DFT results

NbRb3O4 (I-42m) was studied in r2SCAN meta-GGA, where its formation energy equals -2.36 eV per atom. NbScSrBaO6 (R3) was studied in LAK, where its formation energy equals -3.42 eV per atom. Within SevenNet-0 (machine-learned potential), Al2Cu4Co (R-3m) is found to have a formation energy of -0.12 eV per atom. Cr10WMo (P-1) was studied in PET-OMat-S (machine-learned potential), where its formation energy equals 0.05 eV per atom. ZrCu (Pm-3m) was studied in TPSS (remark: doubtful: it includes the strain energy of another functional's geometry), where its formation energy equals -0.10 eV per atom. Within GGA-PBEsol, Ni2Pt3GeSi4 (Amm2) is found to have a formation energy of -0.38 eV per atom. Ti3Y5N8 (R-3m) (50% unlike-species pairs, C2/m ordering) was studied in r2SCAN meta-GGA, where its formation energy equals -1.82 eV per atom. HfNbF6 (Fm-3m) was studied in RPA@r²SCAN (remark: doubtful: a missing or small moment may come from starting with too little spin, or none), where its formation energy equals -3.05 eV per atom.